Computed values

r2SCAN+rVV10 run on RbKGeSeS2 (C2/m) finished: electrons per atom (filled shells, Rb 4p) = 6.0, band centre from the valence band top (filled shells, Rb 4p) = -10.15 eV, electrons per atom (filled shells, K 3p) = 6.0, band centre from the valence band top (filled shells, K 3p) = -12.93 eV, electrons per atom (filled shells, Ge 4s) = 1.2, band centre from the valence band top (filled shells, Ge 4s) = -9.58 eV
r²SCAN run on Ti2V4Fe3C3 (C2/c) finished: nearest neighbours (V–C) = 1.97 Å, nearest neighbours (Ti–C) = 2.17 Å, nearest neighbours (Fe–Fe) = 2.52 Å
r²SCAN run on triclinic PuTh3N6 (P-1) finished: electron mass (at 4° from [1−10]) = 48 m_e
r²SCAN run on orthorhombic VTa4B6 (Cmmm) finished: formation energy = -0.82 eV per atom
r2SCAN+rVV10 run on C9H7NaO7 (P-1) finished: elastic constant (C11) = 31.6 GPa, elastic constant (C12) = 14.8 GPa, elastic constant (C13) = 27.1 GPa, elastic constant (C22) = 41.7 GPa, elastic constant (C23) = 16.0 GPa, elastic constant (C33) = 87.1 GPa
r²SCAN run on CrRuZn (I4mm) finished: permittivity at 633 nm (ε1) = 14, permittivity at 633 nm (ε2) = 34
r²SCAN run on orthorhombic GaAu4Ag (Imma) finished: reflectance (450 nm) = 56 %, reflectance (550 nm) = 77 %, reflectance (633 nm) = 84 %, reflectance (650 nm) = 84 %
r²SCAN run on orthorhombic Pd4NbTi (Pmmm) finished: interband ε2 (0.5 eV) = 46, interband ε2 (0.75 eV) = 36, interband ε2 (1 eV) = 30, interband ε2 (1.25 eV) = 25, interband ε2 (1.5 eV) = 19, interband ε2 (2 eV) = 21
r²SCAN run on monoclinic VCeKO5 (C2/c) finished: electron density of states mass = 35 m_e, effective density of conduction states at 300 K = 5.2e+21 per cm³, distance to the next conduction band = 0.00 eV, hole mass = 2.0 m_e, hole density of states mass = 6.9 m_e, effective density of valence states at 300 K = 4.5e+20 per cm³
r²SCAN run on monoclinic Ni2Sr3Ge4 (C2/m) finished: plasma frequency = 3.59 eV, rms Fermi velocity = 5.61 ×10⁵ m/s, resistivity times mean free path = 23.3 ×10⁻¹⁶ Ω m², lowest plasma frequency = 0.97 eV, highest plasma frequency = 4.93 eV, resistivity times mean free path along best axis = 12.7 ×10⁻¹⁶ Ω m²
r²SCAN run on tetragonal Zr3MgN4 (I4/mmm) finished: shear modulus = 173 GPa, Young's modulus = 419 GPa, Poisson ratio = 0.21, density = 6.30 g/cm³, hydrostatic bulk modulus = 240 GPa, universal anisotropy index = 0.04
r²SCAN run on Y2RuRh (P4/mmm) finished: bulk modulus = 118 GPa
r²SCAN run on Ca5Pt2Bi (I4/mcm) finished: wavelength (dip in reflectance) = 730 nm, reflectance (dip in reflectance) = 32 %
r2SCAN+U+rVV10 run on monoclinic Mn2MgBr6 (C2/m) finished: electron mass within layers = 1.3 m_e, electron density of states mass = 4.2 m_e, effective density of conduction states at 300 K = 2.2e+20 per cm³, distance to the next conduction band of its spin = 0.21 eV, hole mass = 1.8 m_e, hole mass within layers = 1.2 m_e
r²SCAN run on KY(SeO3)2 (Pnma) finished: field gradient Vzz (K) = 1.66 ×10²¹ V/m², field gradient's asymmetry (K) = 0.01, quadrupole coupling size (K) = 2.42 MHz, highest NQR line (K) = 1.21 MHz, field gradient Vzz (Y) = -2.11 ×10²¹ V/m², field gradient's asymmetry (Y) = 0.56
r2SCAN shifted to the HSE06 gap run on Bi4MnS7 (C2/m) finished: refractive index at long wavelengths = 3.28, electronic permittivity = 10.7, refractive index at 589 nm = 3.90, birefringence at long wavelengths = 0.377, birefringence at 589 nm = 0.614, onset of direct absorption at 1 per μm = 2.18 eV